Computed values

* C-doped InP (F-43m, 6.25% of P sites substituted, 1.2×10²¹ cm⁻³), ordered neutral dopants, r2SCAN+rVV10 lattice parameters of the pristine host, spin-orbit coupling neglected: HSE06 on r²SCAN geometries (remark: this method missed its lab check) increase in the optical absorption threshold energy 0.307 eV, optical effective mass of the valence-band holes 0.534 m_0, plasma energy Ep without background dielectric screening 1.78 eV
* alpha-quartz SiO2 (space group P3221), Mg substituting for Si, q = -1, S = 1/2, approximately C1 symmetry: r²SCAN on HSE06 geometries (remark: HSE06, which gave the structure, may spread the hole too far) net unpaired spin on all magnesium atoms combined -0.01 electrons, net unpaired spin on all oxygen atoms combined 1.01 electrons, net unpaired spin on all silicon atoms combined -0.01 electrons
* saddle point for the gas-phase TaBr5 + N2H4 → Ta(NH2NH)Br4 + HBr protonolysis reaction, 2-step reaction in the singlet state, step 1: ωB97X-D3(BJ) scissile Ta–Br bond distance 3.76 Å, Ta–Br Mayer BO (bond cleaved in the reaction) 0.17, scissile H–N bond distance 1.05 Å, H–N Mayer BO (bond cleaved in the reaction) 0.82, d(Ta–N) for the bond formed by the reaction 2.19 Å, MBO(Ta–N) for the bond formed during the reaction 1.21
* monoclinic HfO2 (space group P21/c), interstitial H next to interstitial O, charge +1, on the O site with 3 Hf at 2.04 to 2.14 Å: r2SCAN (remark: such values missed their lab check) O 1s binding energy shift relative to defect-free bulk in the initial-state approximation (single atom 0.8 Å from the defect centre) 1.69 eV, O 1s binding energy shift relative to defect-free bulk in the initial-state approximation (single atom 1.7 Å from the defect centre) 2.13 eV, O 1s binding energy shift relative to defect-free bulk in the initial-state approximation (single atom 2.2 Å from the defect centre) 0.20 eV, O 1s binding energy shift relative to defect-free bulk in the initial-state approximation (single atom 2.7 Å from the defect centre) 2.80 eV, O 1s binding energy shift relative to defect-free bulk in the initial-state approximation (single atom 2.8 Å from the defect centre) 0.35 eV, O 1s binding energy shift relative to defect-free bulk in the initial-state approximation (single atom 3.1 Å from the defect centre) 0.24 eV
* TiN (space group Fm-3m), (112) face, off-axis (111) (N termination), non-reconstructed, step termination of lowest PBEsol energy at midpoint μ, min. coordination 3 at N, nitrogen deficiency of 0.33 atoms/period after accounting for bulk and terraces: PBEsol (remark: not checked against measurements) E_surf (chemical potentials midway between the pure elements' limits) 3.02 J m⁻²
* adsorbate-free Ru(0001), C atom (in C8H10O2Ru; bonded to 2 H, C and Ru; one of 2 alike) of the adsorbed product of the step Ru(dmbd)(CO)3 → Ru(dmbd)(CO)2* + CO* (dmbd = 2,3-dimethylbutadiene), θ = 0.99 nm⁻²: r²SCAN+rVV10 (remark: the product may have lower forms) d_C-H 1.08 Å, r(C-C) 1.42 Å, d_C-Ru 2.20 Å, height z (z = 0 at the top heavy atom of the adsorbate-free surface) 4.2 Å
* non-crystalline In–Ga–Zn oxide with [In]:[Ga]:[Zn] = 1:1:4, O vacancy (charge +1; the missing O was bonded to 2 Ga and 1 Zn; nearest metals Ga at 1.6 Å, Zn at 1.8 Å, Ga at 2.0 Å, Ga at 3.3 Å and Ga at 3.4 Å): LAK on r²SCAN geometries (remark: not checked against measurements; a learned potential made the glass; it may ionize in a larger cell; this form is never the stable one in HSE06) overall ESR hyperfine broadening from In, Ga and H nuclei (standard deviation σ) 66.4 mT, standard deviation σ of the entire In, Ga and H hyperfine pattern in ESR after removing the nucleus with the largest contribution 32.2 mT, unpaired-spin participation ratio relative to the cell size (about 160 atoms) 0.063
* α-GaN, Re substituting for Ga, spin-polarized, total moment 0 μB at charge state +4 and 1 μB at charge state +3: r2SCAN (remark: an unsure charge correction; one charge would lose its carrier to a band; such values missed their lab check) energy released on relaxing charge state +4 from the equilibrium geometry of charge state +3 to its own 0.51 eV, Huang-Rhys parameter for charge state +4, from the relaxed geometry of charge state +3 10, effective phonon energy ħΩ in charge state +4, along the +4/+3 configuration coordinate 43 meV, energy released on relaxing charge state +3 from the equilibrium geometry of charge state +4 to its own 0.55 eV, Huang-Rhys parameter for charge state +3, from the relaxed geometry of charge state +4 11, effective phonon energy ħΩ in charge state +3, along the +4/+3 configuration coordinate 44 meV
* CaZrO3 perovskite, (111) layer biaxially strained by +2%, P21/c space group: DD-PBE0 on r²SCAN+rVV10 geometries (remark: not checked against measurements) calculated energy band gap 6.03 eV
* free-standing wurtzite (P6_3mc) AlN(11-20) slab with 5 cation layers, clean slab: r²SCAN+rVV10 (remark: not checked against measurements) cation-plane spacing d(1–2), numbered from the outermost plane, mean of top and bottom 1.325 Å, cation-plane spacing d(2–3), numbered from the outermost plane, mean of top and bottom 1.595 Å
* (11-23) twin grain boundary in WC-structured TaN: r2SCAN (remark: not checked against measurements) grain-boundary energy γGB 2.847 J m⁻², area-normalised excess volume 0.75 Å
* NaCl-type MgO with 4 Be substituted for Mg per 16 formula units, single quasirandom supercell with P1 symmetry at zero stress, pseudocubic axes a, b, c from shortest to longest: PBEsol (remark: the same calculation in r2SCAN+rVV10 missed its lab check) soft phonon frequency for polarization along a 383 1/cm, soft-mode wavenumber along b 383 1/cm, soft-mode frequency (E ∥ c) 424 1/cm, soft-mode dielectric strength normalised to the sum over all polar phonons (E ∥ a) 0.08, fractional soft-mode contribution to ε_ion along b 0.10, relative weight of the soft mode in the phonon part of the permittivity (E ∥ c) 0.07
* pristine surface of amorphous InGaZnO4, Cl atom (bonded to Al) of intact adsorbed AlCl3, θ = 0.86 nm⁻²: PBEsol ΔSCF on r²SCAN+rVV10 geometries (remark: not checked against measurements; one small patch, and a learned potential made the glass) Cl 2p3/2 core-electron binding energy shift (ΔCEBE) relative to Cl bound to Al in an isolated AlCl3 molecule -2.17 eV
* the gas-phase dissociation AlCl3(NHMe2) → AlCl3 + HNMe2: B2GP-PLYP-D3(BJ)//ωB97X-D3(BJ) (remark: not checked against measurements) D_0 1.90 eV
* transition state of the gas-phase reaction RuO4 + Si(OH)(OSiH3)3 → RuO3(OSi(OSiH3)3)(OH), singlet path; second reactant: a molecular model of a lone silanol; surface modeled: silica: ωB97X-D3(BJ) absolute value of the imaginary frequency 953 1/cm, Hirshfeld charge of the first reactant fragment 0.19 e
* the gas-phase dissociative electron attachment e⁻ + GeMe3(CF3) → GeMe2(CF3) + CH3⁻: ωB97M-V//ωB97X-D3(BJ) (remark: not checked against measurements) thermodynamic threshold (T = 0 K) 3.43 eV
* Rh(Me-amd)(CO)2/O2/H2 thermal ALD process for Rh on Rh(111), doses: 10 Pa for 2 s then 100 Pa for 10 s then 100 Pa for 10 s, with 5 s purges, Me-amd: N,N'-dimethylacetamidinate: a mean-field microkinetic model on r²SCAN+rVV10//rev-vdW-DF2 (worse than guessing on published processes) (remark: this model missed its lab check; depends on steps whose barriers are unknown; the model has no sink for the precursor's carbon, so any that stays limits growth; the slab's lower magnetic state isn't used; the window has gaps) minimum temperature of the ALD window, scanned from 50 to 400 °C 175 °C
* InAl7N8 (space group Cm), As on N's site, an ordered alloy, on the 2a site with 4 Al neighbours at a mean 1.94 Å: DD-RSH-CAM free-to-bound emission linewidth at 300 K (electron capture in charge state +1) 0.57 eV
* atomic N adsorbed on Si(111), with one CH3 on each top Si atom, θ = 0.87 nm⁻²: r²SCAN+rVV10 (remark: not checked against measurements; a bond of the surface opens) adsorption energy, negative when adsorption is favourable -3.81 eV, adsorption energy E_ads, with ½ E(N2) as the adsorbate reference 0.98 eV
* gas-phase dissociation GaH2Ph → GaH2 + Ph: ωB97M-V//ωB97X-D3(BJ) (remark: not checked against measurements) D_0 3.71 eV
* methylated silica glass (SiCOH) with three Si atoms per methyl group (simulation cell Si30C10O55H30), reaction Si-O + NH3 → Si-NH2 + H-O of one molecule with one Si-O bond, one bond chosen as representative, 1.6 Å long, coordination 4 O at the attacked Si and 2 Si at the leaving O, angle at that O 153°: r²SCAN+rVV10 (remark: the glass is a bond-switching model) zero-point shift in the energy of the molecular precursor state at the bond (free gas and empty glass as reference) 0.17 eV, zero-point contribution to the energy of reaction (referenced to the isolated molecule and pristine glass) 0.10 eV
* single gas-phase pair of neutral He and Re atoms, lowest electronic state found, relative to the separated-atom limit: scalar-relativistic LDA (remark: not checked against measurements; lacks spin-orbit coupling, which matters here) interatomic potential at 3.25 Å -0.003 eV
* 4-formula-unit SrTiO3 perovskite supercell with 1 Zr substituted for Ti, coherent (110) film on SrRuO3, SG P1, axes apc ≤ bpc, monodomain, 0 K, const. strain: LDA (remark: the same calculation in r2SCAN+rVV10 missed its lab check; for one orientation of the dopants; seems to include a switch that may be irreversible; the cell is polar, so this may be a frozen ferroelectric's response; omits the quantum motion that keeps real SrTiO3 non-polar) large-signal εr (E ⊥ film plane, ±1 MV/cm) 209, induced out-of-plane polarisation at a field of 1 MV/cm, in the stiffer sense 17.72 μC cm⁻², stored energy density at an out-of-plane field of 1 MV/cm in the stiffer direction 3.94 J/cm³
* wurtzite GaN with Mg on 16.7% of the cation sites and Ti on 16.7% of the cation sites, stress-free, one quasi-random Ga32Mg8Ti8N48 cell: LDA (remark: not checked against measurements) κ⊥ (static, perpendicular to c, fixed strain) 11.16, static dielectric constant along c at fixed strain 12.98
* amorphous ternary oxide containing indium and zinc in a mole ratio of 1 to 2, O atom (bonded to 1 In and 3 Zn; 2.98 Å from the defect) at an O vacancy (charge +2; the missing O was bonded to 2 In and 2 Zn; nearest metals In at 2.2 Å, Zn at 2.3 Å, Zn at 2.4 Å, In at 2.6 Å and Zn at 3.4 Å): r2SCAN (remark: such values missed their lab check; a learned potential made the glass; includes a lasting rearrangement of the glass) nuclear quadrupole coupling constant C_Q of ¹⁷O -3.69 MHz, electric-field-gradient (EFG) asymmetry η 0.49
* Langmuir–Hinshelwood step CH* + O* → C* + OH* on Ir(211): RPBE//rev-vdW-DF2 (remark: not checked against measurements) reaction energy at infinite separation of the adsorbed species 0.39 eV
* polar orthorhombic Hf0.5Zr0.5O2 (space group 29) with cation-site Sb at 6.25% and compensating O vacancies on 1.56% of the O sublattice, stress-free cell, one SQS of composition Hf15Zr15Sb2O63, uniform +P to -P reversal, polar ↔ spacer layers: r²SCAN+rVV10 (remark: this method missed its lab check; another path to the same state is lower; real films switch at far lower fields) Ec,int from the path's maximum slope, forward direction 17.6 MV/cm, intrinsic coercive field for backward switching, from the steepest slope of the energy path 13.5 MV/cm
* transition state of the gas-phase ligand exchange Si(CH3)3(N(CH3)2) + BH3 → SiH(CH3)2(N(CH3)2) + BH2CH3, reaction path with spin multiplicity 1: ωB97X-D3(BJ) r_B–C (forming bond) 1.90 Å, Mayer bond order of the forming B-C bond 0.49
* H-covered Si0.75Ge0.25(001)-2×1, strained to the lattice of Si (−1.0%), reaction PH3(g) + H* → PH2* + H2(g) (exchange with a surface group; the two bonds swap partners) at a surface Si atom, 2.36 nm² cell: ωB97M-V//r²SCAN+rVV10 (remark: not checked against measurements; one random arrangement of the alloy) activation barrier relative to the adsorbed state 2.57 eV, relative energy of the transition state (zero = separated reactants) 2.29 eV, reverse activation barrier measured from the adsorbed final state 2.54 eV, effective energy barrier including the desorption step (largest climb from any state to any later state) 2.57 eV
* CH2CH_ads → C2H2_ads + H_ads on silicon-terminated tetragonal WSi2(112): harmonic transition-state theory on optB88-vdW//rev-vdW-DF2 (remark: the same calculation in rev-vdW-DF2 missed its lab check on barriers) log₁₀ of the forward rate constant kf (s⁻¹) at 200 °C -1.4, log₁₀ of the forward rate constant kf (s⁻¹) at 300 °C 1.1, log₁₀ of the forward rate constant kf (s⁻¹) at 400 °C 2.8, log10 of the reverse reaction rate per site in s⁻¹ at unit coverages and 300 °C 0.6
* the aqueous cleavage of the Si-N bond of SiF3-NHSiH3 (a cluster model of silicon nitride) by OH⁻ with N(CH3)4⁺, 3 further explicit waters, etchant at 1 mol/L, its parts already together, associative path: LC-ωPBE-D3(BJ)/SMD//B3LYP-D4 (remark: this method missed its lab check) ΔG(separated reactants → product complex) at 25 °C -99.5 kJ mol⁻¹
* amorphous Si3N4 surface bearing 4.3 fluorine atoms and 4.3 NH groups per square nanometer, etch step (*N)2SiF2 + HF(g) + H2O(g) → (*N)SiF3 + *NH + H2O(g) (HF breaking the Si-N back bond, with H2O as the proton's relay; once the site has reacted with 1 HF), 1.16 nm² slab cell, reaction at the Si with starting bonds of 1.58 and 1.58 Å to F and 1.72 and 1.74 Å to N, of which the 1.72 Å one is cleaved: r²SCAN+rVV10 (remark: one patch of a glass that a learned potential made; one site of one small amorphous model; the saddle covers only part of the step; the surface is metastable, as it has a lower form) calculated thin-slab band gap including surface states at the transition state 4.15 eV